Calculated properties

When the reaction Co(iPr-amd)2* → Co(CH3CH(CH3)NC(CH3)NC(CH3)CH3)(iPr-amd)* + H* on Co/Si-terminated CoSi(100) precovered with 1.9 N(CH3)2 per nm² (1.56 nm² cell, iPr-amd: N,N'-diisopropylacetamidinate) is calculated with harmonic transition-state theory on optB88-vdW//rev-vdW-DF2 (remark: the same calculation in rev-vdW-DF2 missed its lab check on clean surfaces' barriers; the barrier may be far too high, as the path may not begin at the reactant's lowest pose; may be too fast, as any rise to the separated fragments isn't counted), the log10 γ (reaction probability per gas-phase collision with the surface, no blocking by the layer, 300 °C) is -3.3.
When a complex of O-site N and Hf-site Sn in monoclinic HfO₂ (charge +2, spin 1/2, on the O site with 3 Hf at a mean 2.08 Å, about C1 symmetry, nucleus: Hf with 6 O at 2.05 to 2.23 Å and 1 N at 2.24 Å, 2.24 Å from the atom with the most spin) is calculated with HSE06 (remark: the isotropic part lacks core polarization), the isotropic hyperfine coupling constant of ¹⁷⁷Hf is -15.5 MHz and the dipolar ¹⁷⁷Hf hyperfine coupling constant T (A∥ = a_iso + 2T) is -0.83 MHz.